Simulation summary

Crystal, Case, Theory, Remark, Initial-state part of the N 1s shift (relative to N bonded to N and O in gaseous N2O) [eV]
amorphous Al2O3 surface at a coverage of 7.2 F atoms per nm², "N atom (bonded to N and O) of intact adsorbed N2O, surface coverage 0.90 nm⁻²", r2SCAN ΔSCF on r2SCAN+rVV10 geometries, "not checked against measurements; one small patch, and a learned potential made the glass; the surface is metastable, as it has a lower form", 1.79